DFT results

crystal & symmetry & functional & result \\
\hline
TlCdAsCl6 & P312 & MACE-MPA-0 (machine-learned potential) & C$_{44}$ 4.48 GPa; ν (Hill average) 0.339; polycrystalline longitudinal sound velocity 2.554 km/s; polycrystalline shear wave velocity 1.261 km/s; Debye temperature from elastic constants 132.7 K \\
PdCu4Bi & F-43m & HSE06 hybrid DFT & theoretical electronic band gap 0.00 eV \\